First-principles data

[PBEsol+DMFT] Co₈Pt [No. 139], +0.5% uniaxial strain along [110]: largest lasting magnetic moment of any d shell in the paramagnetic regime = 0.759 Bohr magnetons, maximum equal-time d-shell moment = 1.622 Bohr magnetons, quasiparticle mass enhancement = 2.179
[PBEsol+DMFT] CsCl-type RuSi [No. 221]: largest lasting magnetic moment of any d shell in the paramagnetic regime = 0.000 Bohr magnetons, maximum equal-time d-shell moment = 1.399 Bohr magnetons, quasiparticle mass enhancement = 1.052
[PBEsol+DMFT] Cr₃CP [No. 63]: largest lasting magnetic moment of any d shell in the paramagnetic regime = 0.586 Bohr magnetons, maximum equal-time d-shell moment = 1.984 Bohr magnetons, quasiparticle mass enhancement = 1.529
[PBEsol+DMFT] NiAu₂ [No. 65], Cmmm order: largest lasting magnetic moment of any d shell in the paramagnetic regime = 0.472 Bohr magnetons, maximum equal-time d-shell moment = 1.010 Bohr magnetons, quasiparticle mass enhancement = 2.722
[PBEsol+DMFT] NiCu [No. 221], on the lattice of IrCu: largest lasting magnetic moment of any d shell in the paramagnetic regime = 0.415 Bohr magnetons, maximum equal-time d-shell moment = 1.017 Bohr magnetons, quasiparticle mass enhancement = 2.921
[PBEsol+DMFT] LaMn2Si2N [Cmmm], -1% uniaxial strain along [100]: largest lasting magnetic moment of any d shell in the paramagnetic regime = 1.937 Bohr magnetons, maximum equal-time d-shell moment = 2.566 Bohr magnetons
[PBEsol+DMFT] Fe₃Ir₅ [No. 10]: largest lasting magnetic moment of any d shell in the paramagnetic regime = 1.398 Bohr magnetons, maximum equal-time d-shell moment = 2.217 Bohr magnetons, quasiparticle mass enhancement = 1.978
[PBEsol+DMFT] L12 TiPd₃: largest lasting magnetic moment of any d shell in the paramagnetic regime = 0.191 Bohr magnetons, maximum equal-time d-shell moment = 1.603 Bohr magnetons, quasiparticle mass enhancement = 1.216
[PBEsol+DMFT] Ru2Rh3Ag3 [Pmm2]: largest lasting magnetic moment of any d shell in the paramagnetic regime = 0.608 Bohr magnetons, maximum equal-time d-shell moment = 1.696 Bohr magnetons, quasiparticle mass enhancement = 1.424
[PBEsol+DMFT] In₂VCl₅Br [No. 107]: largest lasting magnetic moment of any d shell in the paramagnetic regime = 1.804 Bohr magnetons, maximum equal-time d-shell moment = 2.291 Bohr magnetons, quasiparticle mass enhancement = 3.610
[PBEsol+DMFT] alpha-Mn₂O₃ [No. 206]: largest lasting magnetic moment of any d shell in the paramagnetic regime = 3.922 Bohr magnetons, maximum equal-time d-shell moment = 4.000 Bohr magnetons
[PBEsol+DMFT] Zr₄CrN₅ [No. 166], +1.2% uniaxial strain along [0001]: largest lasting magnetic moment of any d shell in the paramagnetic regime = 2.099 Bohr magnetons, maximum equal-time d-shell moment = 2.556 Bohr magnetons